Computed values

| Formula | Symmetry | Case | Theory | Remark | Surface energy [J/m²] |
|---|---|---|---|---|---|
| ZrHfSi2 | P4/mmm | (110) slab, 8.0 Å slab | DFT-PBEsol | - | 1.3 |
| Sn2Pb3SeTe4 | I4/mmm | (001) slab, 15.8 Å slab | DFT-r2SCAN | - | 0.2 |
| AlIn4P4Sb | I-4m2 | (100) slab, 6.3 Å slab | DFT-PBEsol | - | 0.7 |
| Al3ZnCo2 | P4/mmm | (101) slab, 10.9 Å slab | DFT-HSE06 | doubtful: it includes the strain energy of another functional's geometry | 1.8 |
| Zr4N5 | I4/m | (100) slab, 7.2 Å slab | DFT-PBEsol | - | 1.6 |
| Mg8SiSn3 | Pm-3m | (111) slab, 7.7 Å slab | r2SCAN+D3(BJ)-ATM+SOC | - | 0.6 |
| AuLiH2 | R-3m | (11-20) slab, 7.8 Å slab | PET-OMAD-S (machine-learned potential) | - | 0.4 |
| SnCa2S4 | Pbam | (100) slab, 10.6 Å slab | PET-OMat-S (machine-learned potential) | - | 0.8 |
| Mg2YAu | Cmcm | (001) surface, 12.0 Å film | PET-OMAD-S (machine-learned potential) | - | 1.0 |
| CuAg2Mg | I-4m2 | (100) slab, 7.9 Å slab | DFT-r2SCAN | - | 1.1 |
| KMnCl3 | P21/m | (001) surface, 8.0 Å film | DFT-PBEsol | not the ground state | 0.1 |
| Ti2Ru3Sb2 | R3m | (11-20) surface, 4.4 Å film | SevenNet-0 (machine-learned potential) | - | 1.0 |
| Cr5Fe3 | Cmmm | (010) surface, 3.9 Å film | DFT-PBEsol | doubtful: the cells may be in different spin or electronic states, so their differences needn't come from the stated change | 3.2 |
| Ni3Mo | P6_3/mmc | (10-10) slab, 13.0 Å slab | EAM (force field) | - | 1.7 |
| FeMoV2 | Fm-3m | (110) slab, 4.1 Å slab | PET-OMat-S (machine-learned potential) | - | 2.5 |
| La2Mg | Cmcm | (001) slab, 14.3 Å slab | MACE-MPA-0 (machine-learned potential) | doubtful: the cells may differ in a second way, such as a distortion that only some of them made, so their differences needn't come from the stated change | 0.6 |
| cesium sodium iron chloride double perovskite | Fm-3m | (110) slab, 14.5 Å slab | DFT-HSE06 | - | 0.2 |
| Y3C | Immm | (010) surface, 5.0 Å film | PET-OMat-S (machine-learned potential) | - | 0.7 |
| Hf6C3N2O | C2/m | (100) slab, 6.8 Å slab | DFT (LDA) | doubtful: it includes the strain energy of another functional's geometry | 2.3 |
| ZnMg2N2 | C2/m | (100) slab, 9.3 Å slab | DFT-r2SCAN | - | 1.2 |
| BiYO3 | R-3 | (0001) slab, 14.8 Å slab | DFT-HSE06 | - | 1.2 |
| ZnNiCoZr | F-43m | (110) slab, 8.5 Å slab | DFT-HSE06 | doubtful: it includes the strain energy of another functional's geometry | 1.8 |
| Sn6PtSr2 | P-3m1 | (0001) slab, 18.0 Å slab | r2SCAN+SOC | doubtful: it includes the strain energy of another functional's geometry | 0.6 |
| In2Ta3Se6 | R32 | (10-11) slab, 5.0 Å slab | DFT-r2SCAN | doubtful: it includes the strain energy of another functional's geometry | 0.7 |
| germanium disulfide (GeS2) | Fdd2 | (010) slab, 15.0 Å slab | DFT-HSE06 | - | 0.3 |
| In2Ag2Au7 | C2/m | (110) slab, 12.4 Å slab | PET-OMAD-S (machine-learned potential) | doubtful: the cells may differ in a second way, such as a distortion that only some of them made, so their differences needn't come from the stated change | 0.9 |
| Mo4W5Nb | P4/mmm | (110) slab, 4.5 Å slab | DFT-PBEsol | - | 3.2 |
| PtSn4-type Sn4Ir | - | (010) slab, 23.0 Å slab | PET-MAD-S 1.6 (machine-learned potential) | - | 0.7 |
| orthorhombic cobalt diselenide | - | (010) slab, 11.4 Å slab | DFT-PBEsol | - | 0.5 |
| potassium hexabromoosmate (K2OsBr6) | C2/m | (110) slab, 5.9 Å slab | mBEEF | doubtful: it includes the strain energy of another functional's geometry | 0.1 |
| AuLaGe | P-6m2 | (11-20) slab, 4.4 Å slab | r2SCAN+SOC | doubtful: it includes the strain energy of another functional's geometry | 1.2 |
| Ru3Nb5 | P4/mmm | (110) slab, 6.7 Å slab | DFT-PBEsol | - | 2.4 |